Simulation summary

## rutile germanium(IV) oxide (space group P42/mnm, No. 136), Pd substituting for Ge, charge -1, spin 1/2, about C2h symmetry, nucleus: Ge with 6 O at 1.86 to 1.92 Å, 3.43 Å from the atom with the most spin, mean of 2 alike
HSE06 results
germanium-73 quadrupole coupling constant (QCC): 12.2 MHz
η_EFG: 0.26
spin density integrated over the atom's Voronoi cell: 0.001 electrons
s contribution to the site's PAW-sphere spin magnetisation: 0.001 electrons